We ran DFT-r2SCAN on F solute at the bcc Mo Σ13 (431)[-111] STGB (interstitial solute, areal density 3.95 nm⁻²) and found that its shortest F–Mo interatomic distance is 2.18 Å, its d_min(F-F) is 2.73 Å, its q_Bader(F solute) is -0.80 e and its grain boundary expansion relative to the clean boundary, measured along the boundary normal is 0.26 Å.